Calculated properties

r2SCAN with semicore states predicts that an O atom (bonded to 2 Ga and 1 Zn at 1.82 to 2.06 Å) in a-In–Ga–Zn–O with cation ratio In:Ga:Zn = 1:3:6 (pristine, quenched model 3) (remark: such values missed their lab check; a learned potential made the glass) has a quadrupole coupling C_Q of ¹⁷O of 4.60 MHz.

RPBE//r2SCAN+rVV10 gives the reaction H2 → H* + H* (dissociative adsorption) on bare surface of amorphous InGaZnO₄ (1.16 nm² surface cell) (remark: not checked against measurements; a product with both H on O may be much lower; one patch of a glass that a learned potential made) a reaction energy (from the separated reactants to the product) of -0.40 eV.

PBE0-D3(BJ)/SMD//B3LYP-D4 predicts that aqueous Si–Si hydrolysis of the silicon model cluster SiH₂F–SiH₃ (associative mechanism, in pure water, 3 extra water molecules treated explicitly) (remark: this method missed its lab check; the vibrations don't confirm a saddle) has a Gibbs energy barrier at 25 °C (largest rise from the reactants or any minimum reached first) of 89.1 kJ/mol and a log10 of the Eyring rate per bond in s⁻¹ (25 °C, in pure water) of -2.8.

HSE06 gives Fe_Al in monoclinic YAl₃N₄ [#8] (atomically ordered alloy, substitution at the 2a Wyckoff site, 4 neighbouring N atoms, average site–N distance 1.96 Å) (remark: a charge may not be stable; this method missed its lab check) a highest stable charge of 2 e.

r2SCAN+rVV10//rev-vdW-DF2 predicts that the reaction CCHCHCHC* → CCHCHCC* + H* on Al/Rh-terminated RhAl(110) (remark: the same calculation in rev-vdW-DF2 missed its lab check) has an activation barrier from the adsorbed reactant of 1.78 eV.

LAK on r2SCAN geometries predicts that ZnO (space group P63mc) with 2.08% Al occupancy of the Zn sites (8.8×10²⁰ Al atoms per cm³) (periodically doped with neutral impurities, r2SCAN cell parameters from before doping, excluding SOC) (remark: the same calculation in HSE06 missed its lab check) has a rise of the absorption edge (undoped host with as many electrons in rigid bands) of 1.140 eV, an optical effective mass (undoped host with as many electrons in rigid bands) of 0.438 m_e and a unscreened plasma energy (undoped host with as many electrons in rigid bands) of 1.67 eV.

PBEsol predicts that HfO₂ in the polar orthorhombic phase (space group Pca2_1, No. 29) with uncompensated V_O on 3.12% of O sites (Hf₃₂O₆₂ supercell, +2% biaxial strain in the (111) film plane, monodomain, long axis in direction 1 and fluorite-referenced polarization in direction 3) (remark: not checked against measurements) has a piezoelectric constant d33,f of a clamped film (along its normal) of -0.75 pm/V.

HSE06 on r2SCAN geometries predicts that the threading edge dislocation (TED) in hexagonal aluminium nitride [#186] (Burgers vector 1/3⟨11-20⟩, line along [0001], glide plane (1-100), core structure: 4 ring, dipole array with cores 18 Å apart) (remark: not checked against measurements) has a line energy (core and elastic parts) of 2.688 eV/Å.